According to DFT (r2SCAN), an O atom (bonded to 1 In and 2 Ga; 3.46 Å from the defect) at an O vacancy holding one H (charge -1; as H on metal; the missing O was bonded to 4 In; nearest metals In at 1.9 Å, In at 2.0 Å, In at 2.5 Å, In at 2.7 Å and Ga at 3.6 Å) in low-density a-InGaZnO$_4$ (ρ = 5.53 g/cm³) (remark: such values missed their lab check; a learned potential made the glass; metals trap two of the electrons, and in HSE06 such forms are almost never as stable as charge +1; includes a lasting rearrangement of the glass) has a quadrupole coupling C_Q of ¹⁷O of 5.84 MHz and a field-gradient asymmetry η of 0.21.